First-principles data

Compound  System  Theory  Remark  Work function of the uncoated surface [eV]
pristine Cu(111)  ordered monolayer of the carboxylic acid C19H38O2 (R-COOH → RCOO* + ½ H2, R = octadecyl), molecules packed at 5.21 per nm², 2 to a cell  optB88-vdW on rev-vdW-DF2 geometries  not checked against measurements; noisy by about 0.05 eV  5.11